Calculated properties

| crystal | case | method | remark | result |
|---|---|---|---|---|
| B2H6 adsorbed on α-cristobalite SiO2(101) with 4.9 Si-CH3 per nm² | coverage 0.61 per nm², intact | rev-vdW-DF2//r2SCAN+rVV10 | not checked against measurements | electronic adsorption energy ΔE_ads, exothermic negative -0.21 eV |
| (3-aminopropyl)triethoxysilane adsorbed on Ru(0001), with a full layer of H in fcc hollows | coverage 0.63 per nm², intact | rev-vdW-DF2 | not checked against measurements; at best metastable, as a reacted form is lower in r2SCAN+rVV10 | electronic adsorption energy ΔE_ads, exothermic negative -1.15 eV |
| N₂H₄ adsorbed on the W(110)(2×1)-O surface with O in threefold hollows at 1/2 ML | non-dissociative adsorption, θ = 0.88 nm⁻² | vdW-DF2 | not checked against measurements | electronic adsorption energy ΔE_ads, exothermic negative -1.08 eV |
| chlorine adatom on bare amorphous Al₂O₃ | θ = 0.90 nm⁻² | r2SCAN+rVV10 | not checked against measurements; one small patch, and a learned potential made the glass | electronic adsorption energy ΔE_ads, exothermic negative -1.81 eV; adsorption energy with respect to 1/2 Cl₂(g) -0.50 eV |